Computed values

titanium nitride (TiN) by PBEsol -> mass density 5.530 g/cm3, mean nearest-neighbour distance 2.102 Å, cell length a 4.204 Å, mean distance d_avg of the 6 nearest atoms from the Ti site 2.102 Å; vs experiment: density = 5.43 g/cm³ (theoretical density), a = 4.24 Å
kesterite-type CZTS by r2SCAN -> mass density 4.604 g/cm3, mean nearest-neighbour distance 2.322 Å, cell length a 5.412 Å, length of lattice vector c 10.82 Å, shortest interatomic distance involving Sn 2.437 Å; vs experiment: density = 4.6 g/cm³ (tetragonal), a = 5.427, c = 10.854 Å (kesterite)
MoGeC₂ in No. 156 by PBEsol -> mass density 6.524 g/cm3, mean nearest-neighbour distance 1.976 Å, cell length a 3.187 Å, length of lattice vector c 11.14 Å, mean distance d_avg of the 4 nearest atoms from the Ge site 1.972 Å
InAgB₂C₂ in No. 164 by rev-vdW-DF2 -> mass density 6.605 g/cm3, mean nearest-neighbour distance 2.009 Å, cell length a 2.821 Å, length of lattice vector c 9.789 Å, mean distance d_avg of the 18 nearest atoms from the In site 3.051 Å
PdFe₂ in No. 194 by PBEsol -> mass density 9.343 g/cm3, mean nearest-neighbour distance 2.462 Å, cell length a 4.236 Å, length of lattice vector c 4.989 Å, mean first-shell distance ⟨R⟩ for the Fe site 2.669 Å
V4GaS8 in F-43m, -1.2% uniaxial strain along [001] by PBE -> mass density 3.844 g/cm3, mean nearest-neighbour distance 2.301 Å, d_min(S–first shell) 2.300 Å, first-shell S bond distance (max.) 2.541 Å, average transverse strain 0.349 %
W₂Sn₂S₃Se₅ in No. 156 by PBE+D3(BJ) -> mass density 7.184 g/cm3, mean nearest-neighbour distance 2.590 Å, cell length a 3.429 Å, length of lattice vector c 24.88 Å, mean distance d_avg of the 6 nearest atoms from the Sn site 2.671 Å
Ga3NPAs in P3m1 by PBEsol -> mass density 5.094 g/cm3, mean nearest-neighbour distance 2.179 Å, cell length a 3.684 Å, length of lattice vector c 9.126 Å, mean first-shell distance ⟨R⟩ for the Ga site 2.260 Å
LuYAl₂O₆ in No. 164 by PBEsol -> mass density 6.045 g/cm3, mean nearest-neighbour distance 1.925 Å, cell length a 3.397 Å, length of lattice vector c 11.37 Å, mean distance d_avg of the 6 nearest atoms from the Lu site 2.197 Å
Hf₂Nb₃N₅ in No. 187 by LDA -> mass density 10.83 g/cm3, mean nearest-neighbour distance 2.212 Å, cell length a 2.962 Å, length of lattice vector c 14.24 Å, mean distance d_avg of the 6 nearest atoms from the Hf site 2.249 Å
SnSSe in P-6m2 by PBE+D3(BJ) -> mass density 5.563 g/cm3, mean nearest-neighbour distance 2.725 Å, cell length a 3.721 Å, length of lattice vector c 11.44 Å, mean distance d_avg of the 6 nearest atoms from the Sn site 2.725 Å
wurtzite gallium bismuthide by PBEsol -> mass density 7.314 g/cm3, mean nearest-neighbour distance 2.736 Å, cell length a 4.465 Å, length of lattice vector c 7.328 Å, mean distance d_avg of the 4 nearest atoms from the Bi site 2.739 Å